Al2Cr (space group Pnma, No. 62) (spins alternating (010) planes) was studied in PBEsol, where its mean atomic volume equals 13.9 Å³/atom.